DFT-r2SCAN gives Hf$_{5}$Ga$_{3}$ (P6$_{3}$/mcm) ((0001)-plane biaxial strain: +1.6%, cell clamped out of plane) a theoretical bandgap energy of 0.00 eV.
BEEF-vdW gives Ta$_{8}$Ru$_{3}$Zn (P4/mmm) (at the lattice parameters of Zr$_{8}$Ru$_{3}$Zn) a theoretical bandgap energy of 0.00 eV.
DFT-r2SCAN gives Pd3Ag2Sb (Cmmm) a theoretical bandgap energy of 0.00 eV.
DFT-HSE06 predicts that AuHg2AlS4 (I-42m) has a theoretical bandgap energy of 0.97 eV.
HISS predicts that NbWCr2 (Fm-3m) has a theoretical bandgap energy of 0.00 eV.
DFT-PBEsol gives ScZnBi (I4/mmm) a theoretical bandgap energy of 0.00 eV.
DFT-HSE06 predicts that IrSbP (P2$_{1}$/c) (-0.8% biaxial strain parallel to (001)) has a theoretical bandgap energy of 1.47 eV.
PBEsol+DMFT gives Y$_{2}$FeC (Immm) (-1% biaxial strain parallel to (001)) a theoretical bandgap energy of 0.00 eV.